First-principles data

Formula & System & Theory & Remark & Quadrupole coupling C_Q of ⁷¹Ga [MHz] \\
\hline
amorphous InGaZnO4 & Ga atom (bonded to 4 O at 1.80 to 1.85 Å) (the lower in coupling of 2 such), defect-free, quenched sample 5 & HSE06 on r²SCAN geometries & such values missed their lab check; a learned potential made the glass & 12.0 \\